Computed values

## gallium in R$\bar{3}$m, No. 166, -1.5% biaxial strain in the (0001) plane
BEEF-vdW results
remark: doubtful
E$_{strain}$: 3.080 meV/atom

## NbIr in P4/mmm, +2% uniaxial strain along [001]
r²SCAN results
remark: doubtful
E$_{strain}$: 6.370 meV/atom

## Sc$_5$Ge$_3$ in P6$_3$/mcm, No. 193, +1.5% biaxial strain in the (0001) plane
r2SCAN+SOC results
E$_{strain}$: 6.740 meV/atom
average in-plane stress (σ$_{xx}$ + σ$_{yy}$)/2 (tensile > 0): 3.461 GPa

## CaMn$_2$P$_2$ in I4/mmm, No. 139, -1% biaxial strain in the (001) plane
MACE-MPA-0 (machine-learned potential) results
E$_{strain}$: 2.112 meV/atom
average in-plane stress (σ$_{xx}$ + σ$_{yy}$)/2 (tensile > 0): -2.283 GPa

## Mg2CdZnO4 in P3m1, -1.2% biaxial strain in the (0001) plane
PET-MAD-S 1.6 (machine-learned potential) results
E$_{strain}$: 1.981 meV/atom
average in-plane stress (σ$_{xx}$ + σ$_{yy}$)/2 (tensile > 0): -2.098 GPa

## Zr$_2$TiV$_6$Mn$_3$ in Immm, No. 71, -1% uniaxial strain along [001]
MACE-MPA-0 (machine-learned potential) results
E$_{strain}$: 0.867 meV/atom
tension-positive uniaxial stress: -1.969 GPa

## Ca$_4$ZnO$_5$ in I4, No. 79, +1.5% biaxial strain in the (001) plane, other dimensions held
MACE-MPA-0 (machine-learned potential) results
E$_{strain}$: 4.730 meV/atom
average in-plane stress (σ$_{xx}$ + σ$_{yy}$)/2 (tensile > 0): 3.598 GPa

## In3Ga3PAs5 in R3, +0.5% uniaxial strain along [0001]
PBEsol results
E$_{strain}$: 0.212 meV/atom
tension-positive uniaxial stress: 0.598 GPa

## Nb3VO10 in P1, -0.8% biaxial strain in the (001) plane
r²SCAN results
E$_{strain}$: 1.311 meV/atom
average in-plane stress (σ$_{xx}$ + σ$_{yy}$)/2 (tensile > 0): -1.888 GPa

## In2W3O12 in Pbcn, -1.5% biaxial strain in the (001) plane
r²SCAN results
E$_{strain}$: 1.718 meV/atom
average in-plane stress (σ$_{xx}$ + σ$_{yy}$)/2 (tensile > 0): -0.988 GPa

## hexagonal Gd2O3 in P-3m1, +1.6% biaxial strain in the (11-20) plane
PET-OMat-S (machine-learned potential) results
E$_{strain}$: 3.735 meV/atom
average in-plane stress (σ$_{xx}$ + σ$_{yy}$)/2 (tensile > 0): 2.662 GPa

## Ca$_2$ZrSnS$_6$ in P2$_1$/c, No. 14, -0.8% biaxial strain in the (001) plane
PET-OMat-S (machine-learned potential) results
E$_{strain}$: 1.104 meV/atom
average in-plane stress (σ$_{xx}$ + σ$_{yy}$)/2 (tensile > 0): -0.974 GPa

## C$_5$H$_5$NTe$_3$ in P$\bar{1}$, No. 2, -1.2% biaxial strain in the (001) plane
rVV10 results
remark: doubtful: the cell isn't fully relaxed
E$_{strain}$: 0.627 meV/atom
average in-plane stress (σ$_{xx}$ + σ$_{yy}$)/2 (tensile > 0): -0.231 GPa

## Nb2WMo4 in Fmm2, +3.6% uniaxial strain along [010], other dimensions held
PET-OMAD-S (machine-learned potential) results
E$_{strain}$: 19.74 meV/atom
tension-positive uniaxial stress: 10.75 GPa

## magnesium hexafluorotitanate in P$\bar{3}$1c, No. 163, +3% uniaxial strain along [0001]
r²SCAN results
E$_{strain}$: 3.094 meV/atom
tension-positive uniaxial stress: 3.118 GPa

## CdHg$_4$Se$_3$STe in C222$_1$, No. 20, +1% biaxial strain in the (010) plane
r²SCAN results
E$_{strain}$: 0.708 meV/atom
average in-plane stress (σ$_{xx}$ + σ$_{yy}$)/2 (tensile > 0): 0.381 GPa

## B20 CoGe in P213, -3.6% biaxial strain in the (001) plane, other dimensions held
vdW-DF2 results
E$_{strain}$: 21.66 meV/atom
average in-plane stress (σ$_{xx}$ + σ$_{yy}$)/2 (tensile > 0): -7.758 GPa

## Sc8AlInBi2N4 in Imm2, +1% biaxial strain in the (001) plane
PET-OMAD-S (machine-learned potential) results
E$_{strain}$: 2.094 meV/atom
average in-plane stress (σ$_{xx}$ + σ$_{yy}$)/2 (tensile > 0): 1.956 GPa

## In$_4$NP$_2$As in Pm, No. 6, -3% biaxial strain in the (100) plane
SG4 results
E$_{strain}$: 19.71 meV/atom
average in-plane stress (σ$_{xx}$ + σ$_{yy}$)/2 (tensile > 0): -4.648 GPa

## InNi$_4$Ga$_3$ in R$\bar{3}$m, No. 166, +4.5% uniaxial strain along [11-20], other dimensions held
PET-OMat-S (machine-learned potential) results
E$_{strain}$: 16.10 meV/atom
tension-positive uniaxial stress: 8.026 GPa

## HfTiS$_3$Se in Pm, No. 6, +1% biaxial strain in the (100) plane
r2SCAN+D3(BJ) results
E$_{strain}$: 2.040 meV/atom
average in-plane stress (σ$_{xx}$ + σ$_{yy}$)/2 (tensile > 0): 1.672 GPa

## Ta$_2$PdS$_6$ in C2/m, No. 12, +3% biaxial strain in the (100) plane
rVV10 results
E$_{strain}$: 12.26 meV/atom
average in-plane stress (σ$_{xx}$ + σ$_{yy}$)/2 (tensile > 0): 3.222 GPa

## PbSnO3 in I4/mcm, -0.75% biaxial strain in the (001) plane
rMS-RPBEl results
E$_{strain}$: 1.512 meV/atom
average in-plane stress (σ$_{xx}$ + σ$_{yy}$)/2 (tensile > 0): -1.900 GPa

## Hf$_2$ZrSn$_2$Se$_{10}$ in P$\bar{3}$m1, No. 164, +2% biaxial strain in the (0001) plane
PET-MAD-S 1.6+D3(BJ) (machine-learned potential) results
E$_{strain}$: 8.264 meV/atom
average in-plane stress (σ$_{xx}$ + σ$_{yy}$)/2 (tensile > 0): 2.480 GPa